{"compound": "trigonal K4Te2(CO3)", "space_group": "P-3m1, trigonal", "method": "r²SCAN", "formation energy ΔEcp relative to the most competing phases [meV/atom]": 11}
{"compound": "NbIr3B2", "space_group": "P6/mmm", "method": "PBE", "mean atomic volume [Å^3/atom]": 12.8}